PtSrGe [No. 62] (compare: structure) was studied in PBE against the same structure, where its PBE energy above the lower-lying structure in the trial's report equals 106 meV per atom.